{"compound": "WCo7", "space_group": "P4/mmm", "method": "LDA", "remark": "doubtful: it includes the strain energy of another functional's geometry", "E_form [eV per atom]": -0.02}
{"compound": "ZrSi5N8", "space_group": "Pm", "method": "GFN1-xTB (tight binding)", "remark": "doubtful", "CBM effective mass [m_e]": 4.71}
{"compound": "Bi5SbTe9", "system": "sheet", "method": "LDA", "hole effective mass (harmonic mean over directions) [m_e]": 0.527}
{"compound": "HfZr2Ta5Si4", "space_group": "Cmm2", "method": "MACE-MPA-0 (machine-learned potential)", "atomic volume [Å³/atom]": 17.2}